DFT results

PBEsol predicts that ordered ZnSe0.5Te0.5 (R3m, No. 160) has a wavenumber of the lowest-lying optical phonon at the Brillouin zone centre (negative if imaginary) of 45.25 cm-1.
PBE predicts that Pd2InSb (Pmma, No. 51) ((010) biaxial strain, ε = +1%) has a lattice constant a of 5.682 Å, a unit-cell edge length b of 4.113 Å, a lattice parameter c of 7.179 Å, a ρ of 8.896 g cm⁻³, an average nearest-neighbour interatomic distance of 2.765 Å and a shortest bond length from Sb to its first coordination sphere of 2.753 Å.
r²SCAN predicts that SiIn (Fm-3m, No. 225) has a D(EF) of 0.472 states/eV per atom and an average Fermi velocity of 12.79 10⁵ m/s.
MACE-MPA-0+D3(BJ) (machine-learned potential) predicts that ordered Ta0.5Nb0.5P (Imm2, No. 44) has an enthalpy of formation of -1.03 eV/atom.
LDA+U gives TiMo2TaO8 (Pmm2, No. 25) a calculated electronic band gap of 0.00 eV.
PBE+D3(BJ) predicts that 3R-WS2 (R3m, No. 160) (shear strain of +3.6% between the [1-100] and [0001] directions) has a strain energy per atom of 1.806 meV/atom and a shear stress component of 0.972 GPa.
PBEsol predicts that perovskite KNiF3 (Pm-3m, No. 221) ((001) biaxial strain, ε = +1.6%) (remark: doubtful; without LO-TO splitting) has a maximum zone-center phonon frequency (no LO-TO splitting) of 492 cm-1. Experimentally, unstrained KNiF3 (cubic perovskite, Pm-3m) has a highest zone-centre phonon of 458 cm⁻¹ (highest of three infrared-active f1u modes, infrared absorption).
PBE gives Heusler Co2MnSb (Fm-3m) (remark: doubtful) an electronic DOS in a window of about ±0.2 eV centered on the Fermi energy of 0.320 states/eV per atom and a spin polarisation near the Fermi level of 42.36 %.
PBEsol+D3(BJ) gives LuGaO3 (P63/mmc, No. 194) ((0001) biaxial strain, ε = +0.5%) a calculated lowest direct band-gap energy E_dir of 2.726 eV.
PBE predicts that Mn6AlGaC2 (Fm-3m, No. 225) (+0.8% strain applied along the [111] axis) has a magnetic moment of 0.79 μB per atom.
optB88-vdW predicts that Li5NCl2 (R-3m, No. 166) (-1.5% strain applied along the [1-100] axis) has a cell volume per atom of 13.8 A^3/atom.
rev-vdW-DF2 gives Sc2Ge2Te5 (P-3m1, No. 164) a cell volume per atom of 28.5 A^3/atom.